compound; symmetry; functional; remark; result
GdCdSbO; P4/nmm; r2SCAN shifted to the HSE06 gap; -; "long-wavelength index of refraction 3.32; electronic contribution to the dielectric constant 11.0; n at 589 nm 3.84; birefringence Δn at long wavelengths 0.065; double refraction for 589 nm light 0.043; optical absorption edge at 1 μm⁻¹ (direct transitions only) 1.69 eV"
CsAgCdF₆; Imma; r2SCAN shifted to the HSE06 gap; -; "refractive index along the a axis at 589 nm 1.77; index of refraction for b-polarized light (589 nm) 1.49; real part of the refractive index for E ∥ c at 589 nm 1.78"
La3Rh2(CN)2N; I4/mmm; r2SCAN meta-GGA; metallic, and in good metals electrons carry most of the heat; "bulk modulus divided by modulus of rigidity 2.23; longitudinal speed of sound 5.85 km/s; transverse elastic wave velocity v_t 3.10 km/s; average sound velocity 3.46 km/s; Debye temp. 422 K; minimum lattice thermal conductivity 1.1 W/mK"
A15 V₃Ir; -; r2SCAN meta-GGA; -; "real relative permittivity (n² − k²) at 633 nm -4.3; imaginary part of the dielectric function at 633 nm 40"
IrPt₂Ag; R-3m; r2SCAN meta-GGA; -; density of states at the Fermi energy 0.78 per eV per atom
La2Ir3PdAs4; P-4m2; r2SCAN meta-GGA; -; density of states at the Fermi energy 0.50 per eV per atom
Rb₃PuV₂O₈; P-3m1; r2SCAN+U; -; "V-site V_zz -2.21 ×10²¹ V/m²; η of the EFG at V 0.08; modulus of the vanadium nuclear quadrupole coupling e²Qq/h 2.78 MHz; position of the highest-frequency peak in the vanadium NQR spectrum 0.595 MHz"
BiMn₆O₈(PO₄); F-43m; HSE06 hybrid DFT; -; calculated energy gap 0.0 eV